Pt3Pd2Cu [P-3m1, No. 164]; r²SCAN; DOS near EF (about ±0.2 eV) 1.453 states/eV per atom
Au2Ag3 [Fdd2, No. 43]; PBEsol; DOS near EF (about ±0.2 eV) 0.289 states/eV per atom
Fe4CoAl, thin (110)-oriented layer, ~8 Å thick, outermost Al replaced by Ga; AM05; DOS near EF (about ±0.2 eV) 0.897 states/eV per atom; spin polarization P close to the Fermi level -46.33 %; maximum local spin moment 2.745 Bohr magnetons
LaNi2GeN [Cmcm], (100) surface, 5.5 Å film; r²SCAN; DOS near EF (about ±0.2 eV) 0.785 states/eV per atom
CuAsF5 [C2/c]; rVV10 (remark: not the ground state); formation enthalpy -1.92 eV atom⁻¹
CeOsSi3(100) surface [I4mm, No. 107], 8.3 Å thick; r²SCAN; electron work function 4.23 eV
Fe2Co3Pt2 [C2/m, No. 12]; LDA (remark: doubtful: it includes the strain energy of another functional's geometry); formation enthalpy -0.01 eV atom⁻¹
Sr2Ni2Sb2N [P-1, No. 2]; PBEsol; DOS near EF (about ±0.4 eV) 0.566 states/eV per atom
ThP2S6 [P42/m, No. 84], neutral phosphorus vacancy (V_P), 36-atom supercell; HSE06; average outward displacement of the defect's nearest neighbors -0.291 Å; largest displacement magnitude among host-lattice atoms 1.232 Å
ordered RhAsTe0.5Se0.5 [P21, No. 4]; AM05; average volume per atom 18.7 Å³/atom
Ti3Pt2Zn [Pmma, No. 51]; r²SCAN; DOS near EF (about ±0.4 eV) 0.635 states/eV per atom; spin polarization P close to the Fermi level 11.99 %; maximum local spin moment 0.668 Bohr magnetons
Sc8C4Sb2AsP [Imm2, No. 44]; PBEsol; average volume per atom 16.6 Å³/atom
VNiSi(010) surface [Pnma, No. 62], 3.5 Å thick; r²SCAN; magnetization M 0.48 Bohr magnetons per atom
Ag2AsS3 [Cm, No. 8], tellurium substitutional on sulfur (Te_S) (next to 2 Ag and 2 As), site fraction 1/15; mBEEF (remark: doubtful: it includes the strain energy of another functional's geometry); substitutional energy -0.04 eV
Y3Zn2Ga(10-10) surface [P-3m1, No. 164], 8.6 Å thick; vdW-DF; electron work function 2.76 eV
WIrRh2 [Amm2, No. 38], molybdenum substitutional on tungsten (Mo_W) (site 2 of 2), site fraction 1/8; r²SCAN; DOS near EF (about ±0.4 eV) 0.661 states/eV per atom